Task: estimate the HSE result for the (311) face of bcc Ta (5.4 Å slab).
Answer: work function φ 3.74 eV
Measurements on Ta (body-centered cubic, Im-3m) find a work function of 4.12 eV (thermionic).

Task: estimate the r²SCAN result for Si substituting for Ga in MgZrGa2 (space group P4/mmm) (1 in 16).
Answer: cell length a 4.230 Å, c-axis lattice parameter 3.977 Å, ⟨d_NN⟩ (dopant site, 12-fold coordination) 2.924 Å and volumetric strain based on volume per atom -0.224 %